Simulation summary

Task: estimate the RPBE ΔSCF on r2SCAN+rVV10 geometries result for a surface Co atom (bonded to 9 Co, and to Cl of the adsorbate; level with the adsorbate-free surface's top heavy atom; one of 6 alike) beside reacted Si(nPr)Cl3 (split into C3H7ClSi (on Co) and 2 × Cl (on Co)) on bare Co(0001) (coverage 1.19 per nm²) (remark: its lab check passed, but had no case like this; other products may be lower; about the mean of a spin-split line).
Answer: binding energy offset of the cobalt 2p3/2 photoemission peak from the substrate's own peak -0.22 eV

Q: What does PBEsol ΔSCF on r2SCAN+rVV10 geometries give for a surface Co atom (bonded to 7 Si, and to Zr of the adsorbate; 0.6 Å below the adsorbate-free surface's top heavy atom; one of 3 alike) beside intact adsorbed Zr(NMe2)4 on bare CoSi$_{2}$(111) slab whose topmost trilayer is Si–Co–Si (surface coverage 0.91 nm⁻²) (remark: its lab check passed, but had no case like this)?
A: The binding energy offset of the cobalt 2p3/2 photoemission peak from the substrate's own peak is -0.15 eV.